{"formula": "GaN", "case": "V_N–Be_Ga center, charge +2, Cs symmetry, atom: the defect's Be, with 3 N as neighbours", "xc": "r²SCAN", "on-site IFC along the stiffest principal axis (rest of the lattice fixed) [eV/Å²]": 15.8, "middle eigenvalue of the on-site force-constant matrix with all other atoms held fixed [eV/Å²]": 14.7, "on-site force constant along the softest direction (all other atoms fixed) [eV/Å²]": 9.68}